| Compound | System | Functional | Remark | Effective coordination of Pr atoms | Mean bond length at Pr sites [Å] | Effective coordination of Hf atoms | Mean bond length at Hf sites [Å] | Effective coordination of Zr atoms | Mean bond length at Zr sites [Å] |
|---|---|---|---|---|---|---|---|---|---|
| polar orthorhombic Hf0.5Zr0.5O2 (space group 29) with cation-site Pr at 18.8% and compensating O vacancies on 4.69% of the O sublattice | fully relaxed, single Hf13Zr13Pr6O61 SQS | r²SCAN+rVV10 | the polar phase is strongly distorted | 7.3 | 2.401 | 6.5 | 2.129 | 6.4 | 2.141 |